AM05 gives GeSi11 (#115) a calculated widest gap near the Fermi level of 0.489 eV and a calculated gap between filled and empty levels of 0.489 eV.

DFT (LDA) predicts that an ultrathin sheet of Sb2Se3 (#62) (2-layer) has a calculated band gap of 0.66 eV. Experiment gives bulk Sb2Se3 (Pnma) a band gap of 1.2 eV (300 K).

SevenNet-0 (machine-learned potential) gives Y7InO12 (#6) a volume of 14.0 Å³ per atom.

DFT-PBE predicts that a (110)-oriented Heusler ScCu2In surface (film thickness 4.5 Å) (remark: doubtful: it includes the strain energy of another functional's geometry) has a surface energy of 1.23 J/m².

DFT-PBE gives Cu2NiSn (#40) a lattice constant a of 4.321 Å, a lattice constant b of 9.433 Å, a lattice constant c of 5.499 Å, a density of 9.024 g/cm³, a mean distance to the nearest neighbour of 2.588 Å and a shortest distance between two atoms of 2.536 Å.

DFT-PBEsol predicts that the (001) surface of Li2Ag5 (C2/m) (8.6 Å film) (remark: doubtful: it includes the strain energy of another functional's geometry) has a surface energy of 0.75 J/m².

DFT-PBEsol predicts that the (100) surface of NbWMo (Fmm2) (6.3 Å film) has a surface energy of 3.75 J/m².

PET-MAD-S 1.6 (machine-learned potential) gives La3ThZn2 (#42) (remark: doubtful: it relaxed to a cell whose proportions differ from the given one's by over 8%) a formation energy of -0.20 eV per atom.

DFT-PBEsol predicts that a (11-20)-oriented CoPd surface (#187) (film thickness 8.0 Å) has a density of states within about 0.2 eV of the Fermi level of 1.193 states/eV per atom, a spin polarisation near the Fermi level of -84.03 % and a largest spin moment on one atom of 1.999 μB.

DFT-PBEsol gives a neutral Si-on-C antisite (SiC) (next to 1 Si and 3 W) in WSiC2 (#186) (32-atom simulation cell) a mean outward shift of the defect site's first shell of neighbours of 0.358 Å and a largest shift of a host atom of 0.666 Å.

DFT-PBEsol predicts that a (11-20)-oriented MgBe2As2 surface (#164) (film thickness 3.8 Å) has a surface energy of 0.69 J/m².

DFT (LDA) predicts that P substituting for C (6-fold site) in Ti4C3 (R-3m) (1 in 12) has a density of states within about 0.4 eV of the Fermi level of 0.646 states/eV per atom.

DFT (LDA) gives the (11-20) surface of ScAlN2 (P3m1) (8.3 Å film) (remark: doubtful: it includes the strain energy of another functional's geometry) a surface energy of 1.78 J/m².

PET-OMat-S+D3(BJ) (machine-learned potential) predicts that WSSe (#164) has a volume of 18.8 Å³ per atom.

MACE-MPA-0 (machine-learned potential) predicts that In2GaSb2As (Cm) has a formation energy of -0.17 eV per atom.

rigid-ion Morse (force field) gives a (100)-oriented SnGeO4 surface (#31) (film thickness 4.6 Å) a surface energy of 2.56 J/m².